AlH(CH3)2 on Al3Ti(110) with Al termination and an Br precoverage of 8.6 per nm², cell cross-section 1.4 nm^2 / rev-vdW-DF2 (remark: the surface itself rearranges; the layer rearranges into a lower form than its reference; an adsorbed state may be short-lived; the layer has a lower arrangement that the search missed; may include a further rebuilding of the surface) / nearest surface Al distance from adsorbate H: 1.69 Å / length of the Al–C bond in the adsorbed state: 1.96 Å / length of the Al–H bond in the adsorbed state: 1.75 Å